amorphous HfO2 with 6.7×10¹⁴ OH/cm², reaction C2H5* + H2O → C2H6O + H* at a full inhibitor layer of iodoethane (bound by EtI → C2H5* + I*; 1.7 per nm²), 1.19 nm² cell by ωB97M-V//r2SCAN+rVV10 (remark: r2SCAN+rVV10 missed its lab check on layers' densities and losses; one patch of a glass that a learned potential made; other bonds change too) => overall reaction energy, separated reactants to separated products 0.29 eV, energy required to desorb the gaseous product 1.10 eV
(111)-oriented TiN terminated by a full monolayer of fluorine instead of the next plane of nitrogen, (cyclopentadienyl)tris(dimethylamido)hafnium adsorbed, 0.93 nm² cell by transition-state theory on optB88-vdW//r2SCAN+rVV10 (remark: not checked against measurements) => activation energy for molecular desorption from the Arrhenius equation at 250 °C 0.82 eV, 150 °C rate constant for desorption as the intact molecule, as log10(k/s⁻¹) 9.0, 250 °C rate constant for desorption as the intact molecule, as log10(k/s⁻¹) 10.9, 350 °C rate constant for desorption as the intact molecule, as log10(k/s⁻¹) 12.2, 450 °C rate constant for desorption as the intact molecule, as log10(k/s⁻¹) 13.0
bare ruthenium(0001), reaction C2H5S* → C2H5* + S* at a full inhibitor layer of diethyl sulfide (bound by Et2S → C2H5S* + C2H5*; 2.5 per nm²), 1.57 nm² cell by transition-state theory on r2SCAN+rVV10 (remark: this method missed its lab check on layers' densities and losses; the loss may only thin the layer; the product can fall back, so it assumes a further step that takes 1 s; the products may lie far above their lowest places; with estimated vibrations) => log10 of the net turnover frequency in s⁻¹ at 150 °C, neglecting competing reactions 5.4, log10 of the net turnover frequency in s⁻¹ at 250 °C, neglecting competing reactions 4.3, log10 of the net turnover frequency in s⁻¹ at 350 °C, neglecting competing reactions 3.6, log10 of the net turnover frequency in s⁻¹ at 450 °C, neglecting competing reactions 3.1
bare tungsten(110), (cyclopentadienyl)tris(dimethylamido)hafnium adsorbed on a full inhibitor layer of ethanethiol (bound by EtSH → C2H5S* + ½ H2; 6.1 per nm²), 1.48 nm² cell, gas at 10 Pa by transition-state theory on r2SCAN+rVV10 (remark: not checked against measurements; with estimated vibrations) => log10(θ) at adsorption-desorption equilibrium for the intact molecule, 250 °C, reactions ignored -10.6